Q: What does RPBE give for Ru cluster with 4 atoms on Cu(100) (no chemical reaction with the support) (remark: the same calculation in r2SCAN+rVV10 missed its lab check; its magnetic state differs between methods)?
A: The energy of the heaped or upright form less the flat-lying form is 2.11 eV.

Q: What does DFT (r2SCAN) give for wurtzite Al₀.₆₇Sc₀.₃₃N with hafnium substituted on 12.5% of cation sites and a compensating cation-vacancy concentration of 4.17% of cation sites (cell and ions relaxed to zero stress, one Al₂₄Sc₁₆Hf₆N₄₈ SQS cell, single ferroelectric domain) (remark: the same calculation in r2SCAN+rVV10 missed its lab check; functionals disagree widely)?
A: The piezoelectric modulus d33 is 40.3 pm/V and the clamped-film piezoelectric coefficient d33,f along c is 19.27 pm/V.

Task: estimate the DFT (r2SCAN) result for Ge2 Rh2 Sr1 (space group I4/mmm, no. 139) (structure optimized with r2SCAN).
Answer: average Fermi velocity 7.08 ×10⁵ m/s

Task: estimate the r2SCAN+rVV10 result for an isolated Mo adatom on W(110) whose top layer contains Pt at a fraction of 1/4 (remark: the added element's arrangement is assumed).
Answer: shortest adatom–W bond length at the saddle point of the hop with the lowest activation energy 2.29 angstrom, adatom height at the transition state of the easiest hop, relative to the clean surface's outermost atom 1.84 angstrom, Bader charge at the saddle point of the lowest-barrier hop 0.23 e and unsigned Hirshfeld spin moment of the adatom in the transition state for the easiest hop 0.00 μ_B